Simulation summary

[r2SCAN meta-GGA] Nb4N3 (I4/mmm), O(i), most stable site, O replaces N and kicks it off its lattice site, O bonded to 6 Nb, displaced N off-lattice: closest O-Nb contact = 2.25 Å, off-center displacement of O from the vacancy at the nearest ideal N site = 0.06 Å